{"formula": "SnGeSSe", "sg": "P2/m", "xc": "r2SCAN", "unit-cell parameter a [Å]": 6.989, "b-axis length [Å]": 4.035, "unit cell dimension c [Å]": 7.019, "crystallographic density Dx [g/cm3]": 5.377, "mean nearest-neighbour (NN) spacing [Å]": 2.824, "cell angle beta (conventional cell) [deg]": 109.3}
{"formula": "Pb2CdS2Se", "sg": "Imm2", "xc": "r2SCAN", "E_form [eV atom⁻¹]": -0.7}